First-principles data

C diffusion along the (20-21)[1-210] symmetric tilt grain boundary in hcp Ru was studied in DFT-r2SCAN (remark: this method missed its lab check), where its carbon interstitial migration energy in the [1-210] direction equals 0.89 eV and its carbon interstitial migration energy in the [10-1-4] direction equals 2.56 eV.